Q: What does PBEsol give for tetragonal TaV3Pt4 (space group I4/mmm, tetragonal)?
A: The formation energy from the elements is -0.6 eV/atom.

Task: estimate the BEEF-vdW result for orthorhombic Zn2Cd2SSe2Te (space group Amm2, orthorhombic).
Answer: formation energy from the elements -0.6 eV/atom

Task: estimate the SevenNet-0+D3(BJ) (machine-learned potential) result for trigonal TiAs2O6F2 (space group P-3m1, trigonal).
Answer: formation energy from the elements -1.9 eV/atom

Task: estimate the PET-OMAD-S (machine-learned potential) result for TiHfN2 (space group R-3m).
Answer: formation energy from the elements -1.9 eV/atom

Q: What does r2SCAN give for tetragonal Ti2Ru3IrAl2 (space group P4/mmm, tetragonal)?
A: The formation energy from the elements is -0.9 eV/atom.

Q: What does PBEsol give for CdNbCu4 (space group F-43m)?
A: The formation energy from the elements is 0.1 eV/atom.

Task: estimate the optB88-vdW result for trigonal RbInW2O8 (space group P-3m1, trigonal) (remark: doubtful: it includes the strain energy of another functional's geometry).
Answer: formation energy from the elements -2.3 eV/atom

Q: What does PET-OMAD-S (machine-learned potential) give for Zn4S3Te (space group P3m1)?
A: The formation energy from the elements is -0.7 eV/atom.